Calculated properties

a free-standing (-111) film of 6 cation layers cut from monoclinic (P21/c) ZrO2, bare, doped with 1 Be for Zr and 1 O vacancy per 44 Å² cell, dopants in the outermost cation layer | one-shot HSE06 on r²SCAN+rVV10 orbitals and geometries (remark: not checked against measurements) | Be solution energy with wurtzite BeO as the Be source and monoclinic ZrO₂ as the sink 1.002 eV per Be
anatase TiO₂ (101) (bulk I41/amd, free-standing slab, 6 cation layers), unpassivated slab, 2×1 in-plane supercell, 1 Be in place of Ti and 1 missing O per 39 Å², dopants in the second cation plane | one-shot HSE06 on r²SCAN+rVV10 orbitals and geometries (remark: not checked against measurements) | solution energy (taking up wurtzite BeO and giving off rutile TiO2) 2.110 eV per Be
unsupported 6-cation-layer Hf₀.₅Zr₀.₅O₂ (001) slab cleaved from the monoclinic P21/c phase, layer-ordered Hf/Zr, (2×1) surface cell, no adsorbates, 1 Be on Hf sites with 1 O vacancy per 53 Å² cell, dopants one cation layer below the surface on the face with the lower pre-doping vacuum level | LDA on r²SCAN+rVV10 geometries (remark: not checked against measurements) | Be solution energy with wurtzite BeO as the Be source and monoclinic HfO₂ as the sink 1.651 eV per Be | doping-induced shift in the vacuum-level offset (high-E_vac side minus low-E_vac side, as assigned before doping) -0.45 eV